Calculated properties

Q: What does PET-MAD-S 1.6 (machine-learned potential) give for hexagonal ordered NbAs0.5P0.5 [P-6m2, no. 187]?
A: The elastic stiffness constant C44 is 162.0 GPa, the VRH Poisson's ratio is 0.225, the aggregate compressional wave velocity VP is 6.532 km/s, the vt (polycrystal) is 3.890 km/s and the ΘD (elastic) is 501.5 K.